compound; space group; case; functional; remark; smallest-magnitude principal value of the ²⁹Si hyperfine tensor [MHz]; intermediate-magnitude principal value of the ²⁹Si hyperfine tensor [MHz]; ²⁹Si A-tensor eigenvalue of greatest magnitude [MHz]
silicon; -; S_Si–V_Si pair, charge -1, spin 1/2, about Cs symmetry, nucleus: Si with 4 Si at 2.36 Å, 4.09 Å from the atom with the most spin, mean of 2 alike; HSE06 hybrid DFT; "sensitive to the k-mesh; the isotropic part lacks core polarization"; -14.3; -14.6; -20.3
β-silicon nitride; -; V_N center, charge +2, spin 1/2, on the N site with 3 Si at a mean 1.73 Å, about Cs symmetry, nucleus: Si with 3 N at 1.68 Å, 3.49 Å from the atom with the most spin; HSE06 hybrid DFT; "this charge is never the stable one; the isotropic part lacks core polarization"; -73.1; -73.4; -114
4H-silicon carbide; -; N_i center, 4H polytype, charge +2, spin 1/2, about Cs symmetry, nucleus: Si with 4 C at 1.84 to 1.90 Å, 2.65 Å from the atom with the most spin; HSE06 hybrid DFT; the isotropic part lacks core polarization; -26.1; -27.0; -68.8
α-quartz silica; P3_221; Cr_Si center, charge 0, spin 1, about C2 symmetry, nucleus: Si with 4 O at 1.61 to 1.62 Å, 3.13 Å from the atom with the most spin, mean of 2 alike, the lower in isotropic coupling's size of 2 such; HSE06 hybrid DFT; the isotropic part lacks core polarization; -3.20; -3.83; -5.92
zinc-blende Si0.5Ge0.5; -; Fe_i center, an ordered alloy, charge 0, spin 1, about Td symmetry, nucleus: Si with 4 Ge at 2.40 Å, 8.2 Å from the atom with the most spin, mean of 24 alike; HSE06 hybrid DFT; the isotropic part lacks core polarization; 0.90; 1.04; 1.12
HfSiO4; I41/amd; interstitial H next to interstitial H, charge -1, spin 1/2, about C2 symmetry, nucleus: Si with 2 H at 1.58 Å and 4 O at 1.70 to 1.74 Å, 1.58 Å from the atom with the most spin; HSE06 hybrid DFT; "this charge is never the stable one; the isotropic part lacks core polarization"; 3.80; 44.0; 44.7